Calculated properties

Σ3 (111)[1-10] symmetric tilt grain boundary in bcc Ta | DFT-PBEsol (remark: not checked against measurements; a lower structure may exist; may depend on the cell's size) | interfacial work of separation 4.61 J m⁻²
Σ9 (110)/(-7-78)[1-10] asymmetric tilt grain boundary in bcc W | RPBE (remark: not checked against measurements) | interfacial work of separation 3.94 J m⁻²
Σ29 (730)[001] symmetric tilt grain boundary in diamond-cubic Si | DFT-HSE06 (remark: not checked against measurements) | interfacial work of separation 2.71 J m⁻²
symmetrical Σ83 tilt boundary in f.c.c. silver with boundary plane (735) and misorientation axis [112̄] | DFT-PBEsol (remark: not checked against measurements) | interfacial work of separation 1.69 J m⁻²
interface between two C40 VSi₂(0001) slabs with 7 interfacial F atoms per nm², listed from the bottom up, close-packed rows parallel | DFT-r2SCAN (remark: this method missed its lab check; an idealized interface; a lower structure may exist) | separation energy per unit area at the weakest plane 1.52 J m⁻²
(224̄1) twin boundary in WC-type TaN | DFT-r2SCAN (remark: not checked against measurements) | interfacial work of separation 3.74 J m⁻²
the Σ67 (337)[1-10] symmetric tilt grain boundary in fcc Cu | DFT-r2SCAN (remark: not checked against measurements; a lower structure may exist; the work of separation may be too high; may not be converged; may depend on the cell's size) | interfacial work of separation 3.01 J m⁻²
hcp-Ru symmetric tilt GB, GB plane (202̄5), tilt axis [12̄10] | DFT-PBEsol (remark: not checked against measurements) | interfacial work of separation 5.56 J m⁻²
Σ5 (210) twin boundary in B20 CoSi | DFT-PBEsol (remark: not checked against measurements) | interfacial work of separation 3.78 J m⁻²
the Σ19 (32-50) twin boundary in WC-type WC | RPBE (remark: not checked against measurements) | interfacial work of separation 3.80 J m⁻²
Σ41 (540)[001] symmetric tilt grain boundary in CsCl-type RhAl | DFT-PBEsol (remark: not checked against measurements; a lower structure may exist) | interfacial work of separation 3.10 J m⁻²
the Σ25 (534)[11-2] symmetric tilt grain boundary in CsCl-type IrAl | DFT-PBEsol (remark: not checked against measurements) | interfacial work of separation 3.62 J m⁻²
Σ19 (331)[11̄0] symmetric tilt grain boundary in fcc Al | RPBE (remark: not checked against measurements) | interfacial work of separation 1.32 J m⁻²
hcp-Ti symmetric tilt GB, GB plane (224̄3), tilt axis [11̄00] | RPBE (remark: not checked against measurements; the boundary is a wide layer) | interfacial work of separation 3.19 J m⁻²
the (21-33) twin boundary in hcp Zr | RPBE (remark: not checked against measurements; may depend on the cell's size) | interfacial work of separation 2.59 J m⁻²
Σ75 (7-51)[11-2] symmetric tilt grain boundary in fcc Rh | RPBE (remark: not checked against measurements) | interfacial work of separation 3.24 J m⁻²